RPBE + transition-state theory with r2SCAN vibrations gives orthorhombic iridium silicide (IrSi) in Pnma, orthorhombic (stoichiometric compound) (remark: the same calculation in r2SCAN missed its lab check on diffusion in compounds; the perfect crystal would probably distort at 0 K; a lower path may exist; the crystal distorts easily, so it may depend on the cell; may not be converged with the cell's size) an activation energy for net-transport (non-tracer) diffusion of Ir along the c axis at 300 °C of 3.79 eV, a log10 D_Ir (cm²/s) at 100 °C, ∥ c, net transport, not tracer of -53.8, a log10 D_Ir (cm²/s) at 300 °C, ∥ c, net transport, not tracer of -35.9 and a log10 D_Ir (cm²/s) at 400 °C, ∥ c, net transport, not tracer of -30.9.